First-principles data

We ran r2SCAN meta-GGA on MoIn$_2$Ra$_3$O$_9$ (space group P$\bar{3}$m1, no. 164) and found that its m$_e$* (DOS) is 8.4 m₀, its CB effective density of states at room temperature is 6.1e+20 cm⁻³, its CB1–CB2 separation is 0.13 eV, its effective hole mass is 3.0 m₀, its valence-band density-of-states effective mass is 7.0 m₀ and its effective valence band density of states (300 K) is 4.6e+20 cm⁻³. We ran r2SCAN+U on YBi2NiO6 (space group R3) and found that its m$_e$* (DOS) is 17 m₀, its CB effective density of states at room temperature is 1.7e+21 cm⁻³, its energy separation to the next conduction band of the same spin is 2.83 eV, its effective hole mass is 11 m₀, its valence-band density-of-states effective mass is 10 m₀ and its effective valence band density of states (300 K) is 8.5e+20 cm⁻³. When Ga$_2$CoTeO$_6$ (space group C2/c, no. 15) is calculated with r2SCAN+U, the m$_e$* (DOS) is 3.2 m₀, the CB effective density of states at room temperature is 1.5e+20 cm⁻³, the energy separation to the next conduction band of the same spin is 0.03 eV, the effective hole mass is 7.2 m₀, the valence-band density-of-states effective mass is 8.0 m₀ and the effective valence band density of states (300 K) is 5.7e+20 cm⁻³. We ran r2SCAN+U on VSnSr$_2$O$_6$ (space group P2$_1$/c, no. 14) and found that its m$_e$* (DOS) is 2.6 m₀, its CB effective density of states at room temperature is 1.1e+20 cm⁻³, its energy separation to the next conduction band of the same spin is 0.00 eV, its energy of the opposite-spin conduction band minimum above the CBM is 0.77 eV, its effective hole mass is 9.5 m₀ and its valence-band density-of-states effective mass is 6.7 m₀. When TcSrO$_3$ (space group Imma, no. 74) is calculated with r2SCAN meta-GGA, the m$_e$* (DOS) is 2.7 m₀, the CB effective density of states at room temperature is 1.1e+20 cm⁻³, the energy separation to the next conduction band of the same spin is 0.17 eV, the effective hole mass is 2.1 m₀, the valence-band density-of-states effective mass is 6.1 m₀ and the effective valence band density of states (300 K) is 3.8e+20 cm⁻³. We ran r2SCAN meta-GGA on ZrBaGeO$_5$ (space group C2/c, no. 15) and found that its m$_e$* (DOS) is 0.60 m₀, its CB effective density of states at room temperature is 1.2e+19 cm⁻³, its CB1–CB2 separation is 0.86 eV, its effective hole mass is 1.4 m₀, its valence-band density-of-states effective mass is 8.7 m₀ and its effective valence band density of states (300 K) is 6.4e+20 cm⁻³. When CeBaP$_2$ (space group R$\bar{3}$m, no. 166) is calculated with r2SCAN+rVV10, the m$_e$* (DOS) is 20 m₀, the CB effective density of states at room temperature is 2.3e+21 cm⁻³, the CB1–CB2 separation is 0.02 eV, the effective hole mass is 1.2 m₀, the valence-band density-of-states effective mass is 3.1 m₀ and the effective valence band density of states (300 K) is 1.4e+20 cm⁻³. We ran r2SCAN meta-GGA on TaSr$_2$N$_3$ (space group C2/c, no. 15) and found that its m$_e$* (DOS) is 3.4 m₀, its CB effective density of states at room temperature is 1.6e+20 cm⁻³, its CB1–CB2 separation is 0.00 eV, its effective hole mass is 2.5 m₀, its valence-band density-of-states effective mass is 3.8 m₀ and its effective valence band density of states (300 K) is 1.9e+20 cm⁻³. We ran r2SCAN meta-GGA on ScRb$_5$O$_4$ (space group Pmmn, no. 59) and found that its m$_e$* (DOS) is 0.52 m₀, its CB effective density of states at room temperature is 9.5e+18 cm⁻³, its CB1–CB2 separation is 1.25 eV, its effective hole mass is 4.8 m₀, its valence-band density-of-states effective mass is 5.2 m₀ and its effective valence band density of states (300 K) is 3e+20 cm⁻³. We ran r2SCAN meta-GGA on Li$_4$As$_2$O$_7$ (space group P$\bar{1}$, no. 2) and found that its m$_e$* (DOS) is 0.62 m₀, its CB effective density of states at room temperature is 1.2e+19 cm⁻³, its CB1–CB2 separation is 1.35 eV, its effective hole mass is 6.8 m₀, its valence-band density-of-states effective mass is 7.7 m₀ and its effective valence band density of states (300 K) is 5.4e+20 cm⁻³. We ran r2SCAN meta-GGA on HfAc$_2$P$_2$N$_6$ (space group R$\bar{3}$m, no. 166) and found that its m$_e$* (DOS) is 1.3 m₀, its CB effective density of states at room temperature is 3.6e+19 cm⁻³, its CB1–CB2 separation is 0.00 eV, its effective hole mass is 0.72 m₀, its valence-band density-of-states effective mass is 0.83 m₀ and its effective valence band density of states (300 K) is 1.9e+19 cm⁻³. When Fe$_2$SrF$_6$ (space group C2/m, no. 12) is calculated with r2SCAN+U, the m$_e$* (DOS) is 0.62 m₀, the CB effective density of states at room temperature is 1.2e+19 cm⁻³, the energy separation to the next conduction band of the same spin is 0.59 eV, the valence-band density-of-states effective mass is 34 m₀, the effective valence band density of states (300 K) is 4.9e+21 cm⁻³ and the valence-band separation E$_{v1}$ − E$_{v2}$ within the VBM spin channel is 0.06 eV. When C$_{12}$H$_{20}$CoN$_6$O$_8$S$_2$ (space group C2/m, no. 12) is calculated with r2SCAN+rVV10, the m$_e$* (DOS) is 4.1 m₀, the CB effective density of states at room temperature is 2.1e+20 cm⁻³, the energy separation to the next conduction band of the same spin is 0.12 eV, the energy of the opposite-spin conduction band minimum above the CBM is 0.00 eV, the effective hole mass is 24 m₀ and the valence-band density-of-states effective mass is 6.6 m₀. We ran r2SCAN+rVV10 on C13H14O2S2 (space group P-1) and found that its m$_e$* (DOS) is 6.7 m₀, its CB effective density of states at room temperature is 4.4e+20 cm⁻³, its CB1–CB2 separation is 0.09 eV, its effective hole mass is 13 m₀, its valence-band density-of-states effective mass is 7.8 m₀ and its effective valence band density of states (300 K) is 5.5e+20 cm⁻³. We ran r2SCAN+rVV10 on Ag2Al2Te3S (space group C2) and found that its m$_e$* (DOS) is 0.19 m₀, its CB effective density of states at room temperature is 2e+18 cm⁻³, its CB1–CB2 separation is 0.70 eV, its effective hole mass is 0.53 m₀, its valence-band density-of-states effective mass is 0.71 m₀ and its effective valence band density of states (300 K) is 1.5e+19 cm⁻³. When I-Cu2WS4 (space group I-42m) is calculated with r2SCAN+rVV10, the m$_e$* (DOS) is 1.9 m₀, the CB effective density of states at room temperature is 6.5e+19 cm⁻³, the CB1–CB2 separation is 0.07 eV, the effective hole mass is 1.3 m₀, the valence-band density-of-states effective mass is 2.1 m₀ and the effective valence band density of states (300 K) is 7.4e+19 cm⁻³. We ran r2SCAN meta-GGA on Pb$_2$SrRb$_3$F$_9$ (space group P$\bar{3}$m1, no. 164) and found that its m$_e$* (DOS) is 0.92 m₀, its CB effective density of states at room temperature is 2.2e+19 cm⁻³, its CB1–CB2 separation is 0.70 eV, its effective hole mass is 1.1 m₀, its valence-band density-of-states effective mass is 1.0 m₀ and its effective valence band density of states (300 K) is 2.5e+19 cm⁻³. We ran r2SCAN meta-GGA on PdLa$_4$LiO$_8$ (space group Cmmm, no. 65) and found that its m$_e$* (DOS) is 5.2 m₀, its CB effective density of states at room temperature is 3e+20 cm⁻³, its energy separation to the next conduction band of the same spin is 2.34 eV, its effective hole mass is 15 m₀, its valence-band density-of-states effective mass is 17 m₀ and its effective valence band density of states (300 K) is 1.7e+21 cm⁻³. We ran r2SCAN+rVV10 on OsRbH$_2$Br$_8$ (space group P$\bar{1}$, no. 2) and found that its m$_e$* (DOS) is 5.6 m₀, its CB effective density of states at room temperature is 3.4e+20 cm⁻³, its energy separation to the next conduction band of the same spin is 0.08 eV, its effective hole mass is 7.6 m₀, its valence-band density-of-states effective mass is 7.5 m₀ and its effective valence band density of states (300 K) is 5.2e+20 cm⁻³. When Mo$_3$InMgLiO$_{12}$ (space group P$\bar{1}$, no. 2) is calculated with r2SCAN meta-GGA, the m$_e$* (DOS) is 5.0 m₀, the CB effective density of states at room temperature is 2.8e+20 cm⁻³, the CB1–CB2 separation is 0.02 eV, the effective hole mass is 25 m₀, the valence-band density-of-states effective mass is 14 m₀ and the effective valence band density of states (300 K) is 1.3e+21 cm⁻³. We ran r2SCAN meta-GGA on CdLiF$_3$ (space group P6$_3$22, no. 182) and found that its m$_e$* (DOS) is 0.55 m₀, its CB effective density of states at room temperature is 1e+19 cm⁻³, its CB1–CB2 separation is 4.45 eV, its effective hole mass is 2.4 m₀, its valence-band density-of-states effective mass is 3.4 m₀ and its effective valence band density of states (300 K) is 1.6e+20 cm⁻³. When C$_{13}$H$_{12}$F$_2$N$_2$O$_4$ (space group Pc, no. 7) is calculated with r2SCAN+rVV10, the m$_e$* (DOS) is 4.4 m₀, the CB effective density of states at room temperature is 2.3e+20 cm⁻³, the CB1–CB2 separation is 0.00 eV, the effective hole mass is 3.4 m₀, the valence-band density-of-states effective mass is 5.4 m₀ and the effective valence band density of states (300 K) is 3.1e+20 cm⁻³. We ran r2SCAN+rVV10 on AgInTeSe (space group I212121) and found that its m$_e$* (DOS) is 0.067 m₀, its CB effective density of states at room temperature is 4.3e+17 cm⁻³, its CB1–CB2 separation is 1.97 eV, its effective hole mass is 0.62 m₀, its valence-band density-of-states effective mass is 0.84 m₀ and its effective valence band density of states (300 K) is 1.9e+19 cm⁻³. We ran r2SCAN+rVV10 on KTlSiS3 (space group C2/m) and found that its m$_e$* (DOS) is 1.4 m₀, its CB effective density of states at room temperature is 4.2e+19 cm⁻³, its CB1–CB2 separation is 1.07 eV, its effective hole mass is 1.0 m₀, its valence-band density-of-states effective mass is 2.2 m₀ and its effective valence band density of states (300 K) is 8.2e+19 cm⁻³.